Simulation summary

Within TASK on r2SCAN+rVV10 geometries, a wurtzite Al₀.₆₇Sc₀.₃₃N(0001) thin-film capacitor with its top and bottom Al(111) electrodes shorted together (8 cation planes thick, ordered alloy with zigzag chains of the rarer cation, fcc Al strained to fit the film, abrupt single-domain model, with 1/3 N removed and 1/3 O added for each outermost cation at its top interface, at the bottom electrode) (remark: the same calculation in r2SCAN+rVV10 missed its lab check; an electrode reconstructed; includes any change in the interface's bonding) is found to have an n-type SBH difference between polarization states (away from minus toward the electrode) of -0.25 eV.

An O atom (bonded to 4 In; 3.59 Å from the defect) at interstitial H (charge +1; as a hydroxyl; nearest metals In at 2.9 Å, In at 2.9 Å, In at 2.9 Å, In at 3.1 Å and In at 3.1 Å) in amorphous In2O3 was studied in LAK on r2SCAN geometries (remark: such values missed their lab check; a learned potential made the glass), where its ¹⁷O quadrupolar coupling constant C_Q equals 1.87 MHz.

gaseous AlMe(SiMe3) (name: methyl(trimethylsilyl)aluminium) was studied in B2GP-PLYP-D3(BJ)//ωB97X-D3(BJ) (remark: not checked against measurements), where its IP_vert equals 6.42 eV, its adiabatic ionization energy equals 5.62 eV, its EA_v equals 0.55 eV, its AEA equals 0.98 eV and its vertical detachment energy (VDE) of the anion equals 1.32 eV.

The reaction O-H* + MoCl5 → O-MoCl4* + HCl at a full inhibitor layer of 3-hexyne (bound by hexyne + H* → C6H11*; 2.5 per nm²) on amorphous HfO2 with 6.7 OH per nm² (1.19 nm² cell, gas at 10 Pa) was studied in transition-state theory on HSE06-D3(BJ)//r2SCAN+rVV10 (remark: not checked against measurements; an unconfirmed saddle; one patch of a glass that a learned potential made; with estimated vibrations), where its log10 of the probability of reaction per gas-surface collision at 400 °C equals -2.0.

Within ωB97M-V//ωB97X-D3(BJ), ion-pair production in the gas phase (e + MoF₂Cl → MoF₂⁺ + Cl⁻ + e) (remark: not checked against measurements) is found to have a 0 K thermochemical threshold energy of 9.25 eV.

Ru_i in amorphous Ta₂N (relaxed from the largest voids, mean over sites) was studied in PBEsol on r2SCAN geometries (remark: not checked against measurements; a learned potential made the glass; the glass settled further at some sites), where its E_sol vs. bulk Ru equals 0.05 eV.

the reaction BF* + H* → HF* + B* on Ir(111) was studied in rev-vdW-DF2 (remark: not checked against measurements), where its Δ_rE for separately adsorbed species equals 2.23 eV.

Within r²SCAN, an O atom (bonded to 4 Zn; 3.58 Å from the defect) at an O vacancy (charge 0; the missing O was bonded to 2 Ga and 1 Zn; nearest metals Ga at 1.6 Å, Ga at 1.6 Å, Zn at 2.9 Å, Zn at 3.4 Å and Zn at 3.4 Å) in amorphous Ga-Zn oxide (Ga:Zn = 1:2) (remark: not checked against measurements; a learned potential made the glass; includes a lasting rearrangement of the glass; with the core hole its sign may differ) is found to have an initial-state ΔBE(O 1s) vs. the O mean in the defect-free film of 0.06 eV and an O 1s binding energy shift without final-state effects, relative to the same atom in the absence of the defect of -0.04 eV.

A surface Al atom (bonded to 3 O, and to F of the adsorbate; 0.7 Å above the adsorbate-free surface's top heavy atom; one of 2 alike) beside reacted MoF6 (split into F4Mo (on Al and O) and 2 × F (on Al)) on clean α-Al₂O₃(0001) surface (coverage 0.73 per nm²) was studied in HSE06 ΔSCF on r2SCAN+rVV10 geometries (remark: its lab check passed, but had no case like this; other products may be lower), where its ΔBE(Al 2p3/2) vs. the substrate peak equals 0.28 eV.

The reaction GeCl4(g) → GeCl3* + Cl* (dissociative adsorption) at two bonded surface atoms (bare Si and bare Si) on otherwise H-covered Si(110) (1.25 nm² cell) was studied in RPBE//r2SCAN+rVV10 (remark: r2SCAN+rVV10 missed its lab check on barriers), where its activation barrier from the adsorbed state equals 0.24 eV, its TS energy vs. separated reactants equals 0.47 eV, its reverse barrier height E_b,rev equals 2.22 eV and its energetic span δE, max(E_j − E_i) with state j after state i equals 0.47 eV.

Within PBEsol, the band of the O-H stretch of OH bonded to Si (3 modes per cell) at the reacting site after the step Hf-O-H* + ZrCl4 → Hf-O-ZrCl3* + HCl (earlier: HfCl4 binds at O-H and loses Cl as HCl, then H2O replaces the grafted group's Cl with OH, releasing HCl (three times)) on low-cristobalite SiO₂(101) (single-silanol coverage: 4.9 nm⁻²) (1.6 nm² cell) (remark: not checked against measurements; the product may have lower forms) is found to have an IR intensity per cell with the field normal to the surface of 22 km/mol.

Within HSE06 on r2SCAN+rVV10 geometries, layered hexagonal ZnO with buckling suppressed by constraint (clamped to the wurtzite phase's (0001) plane at +3% biaxial strain) (remark: not checked against measurements) is found to have a top of the valence band relative to that in the wurtzite film after aligning at the anion sites of 0.08 eV and a CBM relative to the wurtzite film's CBM (anion-aligned) of 0.37 eV.

An O atom (bonded to 2 In and 1 Zn; 3.34 Å from the defect) at interstitial H (charge -1; as a hydroxyl; nearest metals Zn at 2.3 Å, Zn at 2.5 Å, In at 2.8 Å, In at 2.8 Å and Zn at 2.9 Å) in amorphous phase of In-Ga-Zn-O with 3:1:2 cation stoichiometry was studied in r²SCAN (remark: not checked against measurements; a learned potential made the glass; it may ionize in a larger cell; metals trap two of the electrons, and in HSE06 such forms are almost never as stable as charge +1; without the cell's charged background, about 0.2 eV higher per unit of positive charge; with the core hole its sign may differ), where its initial-state ΔBE(O 1s) vs. the O mean in the defect-free film equals -0.10 eV and its O 1s binding energy shift without final-state effects, relative to the same atom in the absence of the defect equals 0.07 eV.

Within r2SCAN+rVV10//rev-vdW-DF2, the bond-breaking step that turns adsorbed AlH₃Cl into adsorbed AlH₂Cl plus hydrogen adatom on Al/Ir-terminated IrAl(110) (remark: the same calculation in rev-vdW-DF2 missed its lab check; a bond is so stretched that an adsorbate may be little more than its pieces; the barrier may be too low, as DFT didn't follow the whole path) is found to have a forward activation barrier from the adsorbed reactant of 0.18 eV.

the reaction Al(C2H5)3(g) → 1/4 Al4C3(s) + 3/2 C(s) + 15/4 CH4(g) was studied in optB88-vdW//rev-vdW-DF2 (remark: this method missed its lab check, putting depositions too far uphill), where its ΔE_el for the reaction equals -2.47 eV, its ΔG at 200 °C with each gas at 1 bar equals -3.97 eV, its ΔG at 300 °C with each gas at 1 bar equals -4.24 eV and its ΔG at 400 °C with each gas at 1 bar equals -4.50 eV.

Within rev-vdW-DF2, the band of the bend of NH bonded to C and two Cu (mixed with the skeletal bend at CH bonded to two C; skeletal bend at C bonded to two C and N; the 4th highest in wavenumber of 4 such; one mode per cell) at the reacting site after the step aniline → NHPh* + H* (aniline dissociates at a bond to H) on Cu(111) (clean) (0.9 nm² cell) (remark: such values missed their lab check in r2SCAN+rVV10; the product may have lower forms) is found to have a harmonic vibrational wavenumber ν̃ of 477 cm-1.

the gas-phase reaction SiH3(OMe) → SiH3 + OMe was studied in a collision-limit estimate on ωB97M-V//PBE0-D3(BJ) (remark: not checked against measurements), where its upper-bound log10 k(p→∞) at 200 °C, with k in s⁻¹ equals -32.3, its upper-bound log10 k(p→∞) at 300 °C, with k in s⁻¹ equals -23.5 and its upper-bound log10 k(p→∞) at 400 °C, with k in s⁻¹ equals -17.3.

The reaction GaCH3(g) + H* → GaH(CH3)* (insertion in a surface bond) at a surface Al atom on hydrogen-covered AlN(0001) (H on three top atoms in four, 1.00 nm² cell) was studied in RPBE//r2SCAN+rVV10 (remark: not checked against measurements; other bonds change too; the saddle may be that of another motion), where its reverse barrier height E_b,rev equals 1.13 eV.

tetragonal (P42/nmc) Hf0.5Zr0.5O2 with Y on 18.8% of the cation sites and compensating vacancies on 4.69% of the O sites (stress-free, one quasi-random Hf13Zr13Y6O61 cell) was studied in HSE06 on r2SCAN+rVV10 geometries (remark: not checked against measurements; the tetragonal cell is distorted, and is tetragonal only on average; nearer to cubic than to tetragonal), where its calculated energy gap (counting any defect levels) equals 5.58 eV.

the gas-phase reaction MgHCl → MgCl + H was studied in a collision-limit estimate on ωB97M-V//PBE0-D3(BJ) (remark: not checked against measurements), where its upper-bound log10 k(p→∞) at 200 °C, with k in s⁻¹ equals -16.8, its upper-bound log10 k(p→∞) at 300 °C, with k in s⁻¹ equals -11.0 and its upper-bound log10 k(p→∞) at 400 °C, with k in s⁻¹ equals -7.0.

Within transition-state theory on optB88-vdW//r2SCAN+rVV10, MoCl5 adsorbed on a full inhibitor layer of butanethiol (bound by BuSH + OH* → C4H9S* + H2O; 2.7 per nm²), less one molecule per cell, on amorphous TiO₂ with 4.1 OH/nm² (1.46 nm² cell, gas at 10 Pa) (remark: not checked against measurements; one patch of a glass that a learned potential made; with estimated vibrations) is found to have a log10 of the equilibrium fractional coverage by the intact molecule at 400 °C, ignoring reactions of -1.6.

Within HSE06, nickel at an interstitial site in wurtzite GaN (charge +2, spin 1, about C3v symmetry, nucleus: Ga with 4 N at 1.91 to 2.01 Å and 1 Ni at 2.63 Å, 2.63 Å from the atom with the most spin, mean of 3 alike) (remark: the isotropic part lacks core polarization) is found to have a ⁶⁹Ga principal hyperfine coupling constant (smallest in magnitude) of -3.34 MHz, a ⁶⁹Ga A-tensor eigenvalue of intermediate magnitude of -5.67 MHz and a largest-magnitude principal value of the ⁶⁹Ga hyperfine tensor of -5.93 MHz.

Within vdW-DF2, ZrCp(NMe2)3 adsorbed on bare RuAl(110) (coverage 1.00 per nm², intact) is found to have a shortest N(adsorbate)-Ru(surface) bond length of 2.36 Å.

H at the Σ13 (510)[001] symmetric tilt grain boundary in bcc Mo (one solute atom per 0.76 nm²) was studied in r²SCAN (remark: only its sign was checked against measurements), where its Rice-Wang strengthening energy per solute atom (positive = strengthening, negative = embrittling), solute in its most stable site on either fracture surface equals -0.42 eV and its change in the Griffith work of interfacial separation due to the solute (most stable site on either fracture surface) equals -0.09 J/m².